Calculated properties

GaAl3As3Bi [#160], (11-20)-oriented surface, 4.1 Å film
functional: DFT (r2SCAN)
electron affinity: 3.55 eV

niobium(IV) sulfide (NbS2) [#164], isolated sheet, 4 layers
functional: PBE+D2
density of states within about 0.2 eV of the Fermi level: 0.553 states/eV per atom

Ta5NbC2N [#1]
functional: DFT (r2SCAN)
density of states within about 0.4 eV of the Fermi level: 0.316 states/eV per atom
energy of mixing from Ta5NbN3 and Ta5NbC3 in the Cm structure: -14.17 meV/atom

GaAl4As5 [#160]
functional: DFT-PBE
remark: without LO-TO splitting
highest zone-center phonon frequency: 372 cm-1